Simulation summary

compound, case, functional, remark, "core-level Zn 2p3/2 binding energy (from the vacuum level of the adsorbate-free surface, calibrated to one measured line) [eV]"
"hydroxylated wurtzite ZnO(0001), with 5.6 bridging OH per nm²", "surface Zn atom (bonded to 3 O, and to O of the adsorbate; 1.3 Å below the adsorbate-free surface's top heavy atom) beside reacted acetic acid (split into C2H3O2 (on Zn) and H (on O)), coverage 0.92 per nm²", PBEsol ΔSCF on r²SCAN+rVV10 geometries, "the slab has an unscreened polarization field; the slab's own field lowers the top's lines by roughly 0.2 eV against the substrate's; its calibration, in a metal, may not carry over; other products may be lower", 1024.18
a-InGaZnO4 functionalized with OH at 6.9 groups/nm², "surface Zn atom (bonded to 4 O, and to O of the adsorbate; 2.5 Å below the adsorbate-free surface's top heavy atom) beside reacted CO (turned into CHO2 (with OH from the slab, on In and Zn)), coverage = 0.86/nm2", PBEsol ΔSCF on r²SCAN+rVV10 geometries, "its lab check passed, but had no case like this; one small patch, and a learned potential made the glass; the surface is metastable, as it has a lower form; its calibration, in a metal, may not carry over; other products may be lower", 1025.84